DFT results

We ran r2SCAN + SOC + Boltzmann transport on MgAu2Ga in P63/mmc, hexagonal (remark: the same calculation in r2SCAN missed its lab check) and found that its electron mean free path at 295 K, as ρλ over the phonon-limited resistivity (along a) is 16.1 nm, its electron mean free path at 295 K, as ρλ over the phonon-limited resistivity (along c) is 13.4 nm, its current-weighted electron mean free path at 295 K (along a) is 16.8 nm and its current-weighted electron mean free path at 295 K (along c) is 14.0 nm. We ran r2SCAN+rVV10//rev-vdW-DF2 on the reaction SiCl3N(C(CH3)(NCH3))(CH3)* → Me-amd* + SiCl3* on Si-terminated MnP-type RhSi(011) (axes b < a < c) (Me-amd: N,N'-dimethylacetamidinate) (remark: the same calculation in rev-vdW-DF2 missed its lab check; a lower, chelated state may have been missed; a lower path, on which other bonds change too, may exist; only an estimate, as no saddle converged) and found that its activation barrier from the adsorbed reactant is 1.61 eV. When P-doped Si3Ge (P-4m2, 0.694% of Si sites substituted, 2.5×10²⁰ cm⁻³) (ordered alloy, periodic array of neutral dopants, site beside 4 Si, at the undoped r2SCAN lattice, site symmetry -42m, no spin-orbit coupling) is calculated with LAK on r2SCAN geometries (remark: not checked against measurements; another form is close in energy, and other methods may prefer it; the sampled k-points may miss some valleys), the Fermi level above the conduction band edge (undoped host with as many electrons in jellium) is 0.225 eV. When near-interface regular Al–O bond, a-Al2O3 on a-InGaZnO4 (0.1 Å into the amorphous InGaZnO4 from interface 1, total charge 0, reaction: Al-O + H2 → Al-H + H-O) is calculated with r2SCAN (remark: one path at one site in one model; the bonds that change differ from those named; a doubtful saddle; no saddle lies above both ends; only H's modes are counted; not checked against measurements), the zero-point correction to the forward barrier (with hydrogen) is 0.117 eV, the zero-point correction to the forward barrier (with deuterium) is 0.083 eV, the zero-point correction to the reverse barrier (with hydrogen) is 0.000 eV, the zero-point correction to the reverse barrier (with deuterium) is 0.000 eV, the zero-point correction to the reaction energy (with hydrogen) is 0.117 eV and the zero-point correction to the reaction energy (with deuterium) is 0.083 eV. We ran LDA on silicon-doped HfO2, monoclinic P21/c polymorph, 6.25% cation-site doping (epitaxially strained to the (111) plane of the polar phase at -1% biaxial strain, in its own lowest-energy orientation, single Hf30Si2O64 SQS) (remark: not checked against measurements; the monoclinic phase is strongly distorted) and found that its mean static permittivity (at fixed strain) is 21.5, its static permittivity normal to the film (at fixed strain, with its long axis at about 55° to the film's normal, its twofold axis at about 55° to the film's normal and the normal within its acute angle) is 19.3, its mean optical permittivity is 4.89, its lowest principal static permittivity (at fixed strain) is 15.3, its middle principal static permittivity (at fixed strain) is 21.0 and its highest principal static permittivity (at fixed strain) is 28.1. When rutile-structured TiO2 with 2 aluminum substituted for titanium and 1 missing oxygen atom per 8 formula units ((101) epilayer, -1% biaxial strain, most stable atomic arrangement identified, sp. gr. P1, crystallographic axes of ideal rutile) is calculated with PBEsol (remark: the same calculation in r2SCAN+rVV10 missed its lab check; r2SCAN+rVV10 missed a lab check of how strain shifts anatase's soft mode; undoped rutile TiO2 comes out much too soft), the soft-mode frequency along a is 266 cm-1, the soft-mode frequency along b is 266 cm-1, the soft-mode frequency along c is 127 cm-1, the soft-mode share of the ionic permittivity along a is 0.17, the soft-mode share of the ionic permittivity along b is 0.12 and the soft-mode share of the ionic permittivity along c is 0.23. We ran detailed balance with unit sticking on rev-vdW-DF2 on SiI2 adsorbed on Si-terminated tetragonal MoSi2(112) (remark: this method missed its lab check on binding energies; a pose with a barely broken bond is lower; some starts fell apart, so it may be short-lived) and found that its log10 of the desorption rate constant in s⁻¹ (200 °C) is -7.2, its log10 of the desorption rate constant in s⁻¹ (300 °C) is -3.0 and its log10 of the desorption rate constant in s⁻¹ (400 °C) is 0.0. We ran r2SCAN on an O atom (bonded to 2 In and 2 Zn; 3.53 Å from the defect) at an O vacancy (charge 0; the missing O was bonded to 2 In, 1 Ga and 1 Zn; nearest metals Ga at 1.4 Å, In at 2.0 Å, Zn at 2.5 Å, In at 2.7 Å and Zn at 3.2 Å) in InGaZnO4 (amorphous) (remark: such values missed their lab check; a learned potential made the glass) and found that its quadrupole coupling C_Q of ¹⁷O is -3.29 MHz and its field-gradient asymmetry η is 0.39. We ran PBEsol on ZrO2 in the tetragonal P42/nmc structure with Sr replacing 6.25% of the cations, charge-balanced by vacancies on 3.12% of the O sites (epitaxially strained to the (111) plane of the polar phase at -2% biaxial strain, in its own lowest-energy orientation, single Zr30Sr2O62 SQS) (remark: not checked against measurements; the tetragonal cell is distorted, and is tetragonal only on average) and found that its calculated band gap (counting any defect levels) is 3.94 eV. When the reaction SiH2* → SiH* + H* (decomposition of an adsorbed fragment; the group's H moves to a surface Ge atom that is bonded to its site) bridging neighbouring atoms of two dimers in one row (Ge and Ge) on otherwise bare Ge(001)-(2×1) (surface supercell of 2.56 nm²) is calculated with HSE06-D3(BJ)//r2SCAN+rVV10 (remark: r2SCAN+rVV10 missed its lab check on barriers), the activation barrier is 1.17 eV and the reverse barrier is 0.75 eV. We ran HSE06 on the Ti-O pair (Ti_In–O_i) in bixbyite In2O3 (charge 0, spin 1/2, on the In site with 6 O at a mean 2.19 Å, about C1 symmetry, nucleus: In with 6 O at 2.13 to 2.21 Å, 2.15 Å from the atom with the most spin) (remark: this charge is never the stable one) and found that its quadrupole coupling eQVzz/h of ¹¹⁵In is 186 MHz, its field-gradient asymmetry η is 0.13, its net spin on the atom (in its Voronoi cell) is -0.005 electrons, its net s spin on the atom (in its PAW sphere) is -0.002 electrons and its net p spin on the atom (in its PAW sphere) is -0.003 electrons. We ran RPBE ΔSCF on r2SCAN+rVV10 geometries on a Cl atom (bonded to 3 Ir of the surface; one of 2 alike) of reacted PCl3 (split into ClP (on Ir) and 2 × Cl (on Ir)) on bare Ir(111) (coverage 0.98 per nm²) (remark: its lab check passed, but had no case like this; other products may be lower) and found that its core-level Cl 2p3/2 binding energy (from the Fermi level, calibrated to one measured line) is 198.71 eV.